Within r²SCAN, Ti3Sn in Pm-3m (ε_[111] = +0.5%, uniaxial) is found to have a volume of 18.0 Å³ per atom.
Within PET-OMAD-S (machine-learned potential), TaPtSi in Pnma is found to have a volume of 14.9 Å³ per atom.